Simulation summary

Q: What does SevenNet-0 (machine-learned potential) give for phosphorus-site gallium (Ga_P) (site 2 of 2) in cadmium diphosphide (Pna2_1, No. 33) (1-in-16 replacement)?
A: The substitution energy is 0.6 eV.

Q: What does PBEsol give for tellurium-site bismuth (Bi_Te) in Mg2Cd2S3Te (R3m, No. 160) (1-in-4 replacement)?
A: The substitution energy is 2.2 eV.

Q: What does MACE-MPA-0+D3(BJ) (machine-learned potential) give for germanium-site gallium (Ga_Ge) (6-fold site) in titanite-type CaGe2O5 (C2/c, No. 15) (1-in-8 replacement)?
A: The substitution energy is 0.8 eV.

Q: What does vdW-DF3-opt2 give for Si substituting for B in In3BN4 (P-43m) (1 in 8) (remark: doubtful: it includes the strain energy of another functional's geometry)?
A: The substitution energy is -2.0 eV.